Computed values

reaction Zr(cyclo[CCHCHCHCH])CpCl2* → ZrCpCl2* + cyclo[CCHCHCHCH]* on Al-terminated D023-ZrAl3(110) / harmonic transition-state theory on RPBE//rev-vdW-DF2 / log10 of the forward rate constant in s⁻¹ (200 °C) 9.9 / log10 of the forward rate constant in s⁻¹ (300 °C) 10.4 / log10 of the forward rate constant in s⁻¹ (400 °C) 10.7 / log10 of the backward rate constant in s⁻¹ (300 °C, per site at unit coverages) 6.6
reaction Hf(HN(CH3)2)(N(CH3)2)2Cp(NH)* → Hf(N(CH3)2)2Cp(NH)* + HN(CH3)2* on Hf/N-terminated HfN(100) / harmonic transition-state theory on rev-vdW-DF2 (remark: this method missed its lab check on barriers; the barrier may be far too high, as the path may not begin at the reactant's lowest pose; no saddle, as the path falls straight to the products) / log10 of the forward rate constant in s⁻¹ (200 °C) 3.1 / log10 of the forward rate constant in s⁻¹ (300 °C) 4.6 / log10 of the forward rate constant in s⁻¹ (400 °C) 5.7 / log10 of the backward rate constant in s⁻¹ (300 °C, per site at unit coverages) -1.4
AlCl2I* → AlCl2* + I* step on the (101) face of Al/Cu-terminated θ-CuAl2 / harmonic transition-state theory on rev-vdW-DF2 (remark: this method missed its lab check on barriers) / log10 of the forward rate constant in s⁻¹ (200 °C) 11.2 / log10 of the forward rate constant in s⁻¹ (300 °C) 11.4 / log10 of the forward rate constant in s⁻¹ (400 °C) 11.6 / log10 of the backward rate constant in s⁻¹ (300 °C, per site at unit coverages) 10.0 / log10 of the reaction probability per collision from the gas (300 °C) 0.0
surface-bound SiCl3N(C(CH3)(NCH(CH3)2))(CH(CH3)2) splitting into surface-bound iPr-amd and SiCl3 on NiSi(010) with Ni/Si termination (axes b < a < c), iPr-amd: N,N'-diisopropylacetamidinate / harmonic transition-state theory on RPBE//rev-vdW-DF2 (remark: a lower, chelated state may have been missed; the path may rise further; may include a sideways shift of the top layer, which this method favours; only an estimate, as no saddle converged; the reactant is unbound in this method, so this means little) / log10 of the forward rate constant in s⁻¹ (200 °C) -4.4 / log10 of the forward rate constant in s⁻¹ (300 °C) -1.5 / log10 of the forward rate constant in s⁻¹ (400 °C) 0.5
CH2N(a) → CH2(a) + N(a) on the Al-terminated (10-11) face of Ni2Al3 / harmonic transition-state theory on rev-vdW-DF2 (remark: this method missed its lab check on barriers; a structure isn't fully relaxed) / log10 of the forward rate constant in s⁻¹ (200 °C) 2.9 / log10 of the forward rate constant in s⁻¹ (300 °C) 4.8 / log10 of the forward rate constant in s⁻¹ (400 °C) 6.2 / log10 of the backward rate constant in s⁻¹ (300 °C, per site at unit coverages) -6.3
the reaction Ir(Me-amd)(CO)2* → Ir(Me-amd)(CO)* + CO* on Ir(111) precovered with 11.2 Al per nm², 1.61 nm² cell, Me-amd: N,N'-dimethylacetamidinate / harmonic transition-state theory on rev-vdW-DF2 (remark: this method missed its lab check on clean surfaces' barriers; the surface itself rearranges; an adsorbed state may be short-lived; the barrier may be far too high, as the path may not begin at the reactant's lowest pose; the search may have missed a lower arrangement of the layer; may be too fast, as any rise to the separated fragments isn't counted) / log10 of the forward rate constant in s⁻¹ (200 °C) -4.8 / log10 of the forward rate constant in s⁻¹ (300 °C) -1.5 / log10 of the forward rate constant in s⁻¹ (400 °C) 0.8
the reaction CHCCC* → CCCC* + H* on Sc/Si-terminated ScSi(010) (axes c < a < b) / harmonic transition-state theory on optB88-vdW//rev-vdW-DF2 (remark: the same calculation in rev-vdW-DF2 missed its lab check on barriers) / log10 of the forward rate constant in s⁻¹ (200 °C) 0.7 / log10 of the forward rate constant in s⁻¹ (300 °C) 2.9 / log10 of the forward rate constant in s⁻¹ (400 °C) 4.4 / log10 of the backward rate constant in s⁻¹ (300 °C, per site at unit coverages) 1.7
Ti5Si3(0001), Si/Ti-terminated: cyclo[CH(SiH2)CHCHCHCH]* → cyclo[CH(SiH)CHCHCHCH]* + H* / harmonic transition-state theory on optB88-vdW//rev-vdW-DF2 (remark: the same calculation in rev-vdW-DF2 missed its lab check on barriers; the program warned about an electronic state; the barrier may be too low, as DFT didn't follow the whole path) / log10 of the forward rate constant in s⁻¹ (200 °C) 6.7 / log10 of the forward rate constant in s⁻¹ (300 °C) 7.9 / log10 of the forward rate constant in s⁻¹ (400 °C) 8.8 / log10 of the backward rate constant in s⁻¹ (300 °C, per site at unit coverages) 2.8
loss of one O atom from adsorbed MoOCl3 to the Mo(110) surface, leaving MoCl3* and O*, at a C2H5 precoverage of 3.6 per nm², A = 1.12 nm² / harmonic transition-state theory on optB88-vdW//rev-vdW-DF2 (remark: the same calculation in rev-vdW-DF2 missed its lab check on clean surfaces' barriers; it may split as it lands; the layer rearranges into a higher form than its reference, and a lower one may exist; only an estimate, as no saddle converged; may be too fast, as any rise to the separated fragments isn't counted) / log10 of the forward rate constant in s⁻¹ (200 °C) 9.1 / log10 of the forward rate constant in s⁻¹ (300 °C) 9.7 / log10 of the forward rate constant in s⁻¹ (400 °C) 10.1
the reaction Co(CH2CCH2)(CO)3* → Co(CH2CCH2)(CO)2* + CO* on Co(0001) / harmonic transition-state theory on RPBE//rev-vdW-DF2 (remark: a ligand is bound by another atom than usual) / log10 of the forward rate constant in s⁻¹ (200 °C) 13.0 / log10 of the forward rate constant in s⁻¹ (300 °C) 13.0 / log10 of the forward rate constant in s⁻¹ (400 °C) 13.1
reaction of adsorbed RuF with adsorbed H to give adsorbed Ru and adsorbed HF on Al/Ru-terminated RuAl(110) / harmonic transition-state theory on optB88-vdW//rev-vdW-DF2 (remark: the same calculation in rev-vdW-DF2 missed its lab check on barriers; the saddle is only one stage's, and another may be higher; DFT didn't follow the whole path) / log10 of the forward rate constant in s⁻¹ (200 °C, per site at unit coverages) -4.2 / log10 of the forward rate constant in s⁻¹ (300 °C, per site at unit coverages) -1.2 / log10 of the forward rate constant in s⁻¹ (400 °C, per site at unit coverages) 1.0 / log10 of the backward rate constant in s⁻¹ (300 °C, per site at unit coverages) 11.2
reaction of adsorbed Al(CH3)3F with adsorbed WOF3 to form adsorbed Al(CH3)2F and WO(CH3)F3 on W(110) / harmonic transition-state theory on r2SCAN+rVV10//rev-vdW-DF2 (remark: the same calculation in rev-vdW-DF2 missed its lab check on barriers; a pose with a barely broken bond is lower; a lower path, on which other bonds change too, may exist; further bonds break past the saddle) / log10 of the forward rate constant in s⁻¹ (200 °C, per site at unit coverages) -4.3 / log10 of the forward rate constant in s⁻¹ (300 °C, per site at unit coverages) -1.3 / log10 of the forward rate constant in s⁻¹ (400 °C, per site at unit coverages) 0.9
reaction Rh(C2H4)2(Cp)* → Rh(cyclo[CCHCHCHCH])(C2H4)2* + H* on Rh(211) precovered with 1.7 (Cp) per nm², A = 1.78 nm² / harmonic transition-state theory on r2SCAN+rVV10//rev-vdW-DF2 (remark: the same calculation in rev-vdW-DF2 missed its lab check on clean surfaces' barriers; the layer rearranges into a higher form than its reference, and a lower one may exist; an adsorbate's ring lies on the surface, and has nearly left its metal; an adsorbed state may be short-lived; the search may have missed a lower arrangement of the layer; the slab's lower magnetic state isn't used; may be too fast, as any rise to the separated fragments isn't counted) / log10 of the forward rate constant in s⁻¹ (200 °C) 6.8 / log10 of the forward rate constant in s⁻¹ (300 °C) 8.0 / log10 of the forward rate constant in s⁻¹ (400 °C) 8.9
conversion of adsorbed dicarbonyl(cyclopentadienyl)ethylruthenium to Ru(C2H4)Cp(CO)2* + H* on Ru(0001) precovered by 7.5 CO per nm², A = 1.59 nm² / harmonic transition-state theory on rev-vdW-DF2 (remark: this method missed its lab check on clean surfaces' barriers; may be too fast, as any rise to the separated fragments isn't counted) / log10 of the forward rate constant in s⁻¹ (200 °C) 4.3 / log10 of the forward rate constant in s⁻¹ (300 °C) 5.8 / log10 of the forward rate constant in s⁻¹ (400 °C) 6.9 / log10 of the reaction probability per collision from the gas (300 °C, if the layer doesn't block it) 0.0
the reaction Ni(dmap)2* → Ni(CH3N(CH3)CH2C(CH3)O)(dmap)* + H* on Al-terminated NiAl(100), dmap: 1-dimethylamino-2-propoxide / harmonic transition-state theory on r2SCAN+rVV10//rev-vdW-DF2 (remark: the same calculation in rev-vdW-DF2 missed its lab check on barriers; a bond is so stretched that an adsorbate may be little more than its pieces; the barrier may be too low, as DFT didn't follow the whole path) / log10 of the forward rate constant in s⁻¹ (200 °C) 5.7 / log10 of the forward rate constant in s⁻¹ (300 °C) 7.0 / log10 of the forward rate constant in s⁻¹ (400 °C) 8.0
the reaction SiH3N(CH3)2* → N(CH3)2* + SiH3* on Si-terminated C54-TiSi2(111) precovered with 5.9 I per nm², 1.36 nm² cell / harmonic transition-state theory on optB88-vdW//rev-vdW-DF2 (remark: the same calculation in rev-vdW-DF2 missed its lab check on clean surfaces' barriers; an adsorbed state may be short-lived; the layer has a lower arrangement that the search missed; the surface itself rearranges; may be too fast, as any rise to the separated fragments isn't counted) / log10 of the forward rate constant in s⁻¹ (200 °C) 1.3 / log10 of the forward rate constant in s⁻¹ (300 °C) 2.7 / log10 of the forward rate constant in s⁻¹ (400 °C) 3.7